Calculated properties

compound, symmetry, system, theory, remark, result
LaMnOTe2, C2/m, "Sb substituting for Te (3-fold site), 1 in 12", r2SCAN+rVV10, "not the ground state; doubtful: the average over energy may be far from the value at the Fermi level itself, and can even change the other way", spin polarization near E_F 66.28 %
In3Al2P4As, #5, -, HSE06, -, calculated direct band gap 2.171 eV
Al2SnSe, #122, -, HSE06, -, formation energy from the elements -0.31 eV atom⁻¹
magnesium sesquicarbide (0 1 0) surface, #12, 9.3 Å thick film, HSE06, -, surface energy per unit area 0.73 J/m^2
NbB3, #15, "Ta-on-Nb substitution, 25% Ta doping", r²SCAN, -, density of states within about 0.4 eV of the Fermi energy 0.227 states/eV per atom
Al2GeO5, Pnnm, -, PBEsol, -, electron band mass 0.40 mₑ
Ga5P2As2Sb, #5, -, PBEsol, -, shortest nearest-neighbor distance 2.360 angstrom
FrPbBi, #44, -, HSE06, -, calculated energy gap 0.96 eV
Ta5WMo6, Immm, "(001) surface, 13.5 Å film", HSE06, doubtful: it includes the strain energy of another functional's geometry, surface energy per unit area 3.08 J/m^2
Ta2W, -, "(001)-oriented slab, thickness ~10 Å, Ti replacing the outermost Ta atoms", HSE06, -, E_vac − E_F 3.18 eV
VFePt2, #59, -, PBEsol, doubtful, net spin moment 0.47 Bohr magnetons per atom
Ba3Sr3TiO8, #12, -, r²SCAN, doubtful: two programs disagree under PBEsol, mixing energy relative to Sr6TiO8 and Ba6TiO8 in the Fm-3m structure 28.40 meV atom⁻¹
NiAl6 (10-11) surface, #148, 13.8 Å thick film, r2SCAN+rVV10, -, surface energy per unit area 1.26 J/m^2
CsYbI3, Pnma, "Br substituting for I (4-fold site), 1 in 24", HSE06, -, ΔV/V (per-atom volumes) -0.775 %
K2AuAgO4, Amm2, -, r2SCAN+D3(BJ)-ATM, doubtful, reciprocal of the direction-averaged inverse hole effective mass 2.449 mₑ
Zr3Cu4Al2 (1 0 0) surface, #12, 8.7 Å thick film, PBEsol, -, E_vac − E_F 4.00 eV